amorphous Si38H35C27 at 2.136 g/cm³; DFT-r2SCAN (remark: a learned potential made the glass); static relative permittivity εr 8.813
melt-quenched amorphous Zn0.66In0.29Si0.05O1.195; DFT-r2SCAN (remark: a learned potential made the glass); static relative permittivity εr 13.489
melt-quenched amorphous Al0.57Ta0.43O1.93; DFT-r2SCAN (remark: a learned potential made the glass); static relative permittivity εr 13.106
melt-quenched amorphous Al0.79Na0.21O1.29; DFT-r2SCAN (remark: a learned potential made the glass); static relative permittivity εr 8.159
amorphous Si75Zr16P9 oxide; DFT-r2SCAN (remark: a learned potential made the glass); static relative permittivity εr 4.869
melt-quenched amorphous In0.78Ga0.13Hf0.09O1.545; DFT-r2SCAN (remark: a learned potential made the glass); static relative permittivity εr 15.045
melt-quenched amorphous In0.75Sn0.25O1.63; DFT-r2SCAN (remark: a learned potential made the glass); static relative permittivity εr 16.268
melt-quenched amorphous Si0.31Al0.29B0.27Zr0.13O1.72; DFT-r2SCAN (remark: a learned potential made the glass); static relative permittivity εr 5.906